r²SCAN run on Cd1 H10 K6 Zn1 (No. 121), +2% biaxial strain in the (001) plane, other dimensions held finished: mean electron mass = 0.63 m_e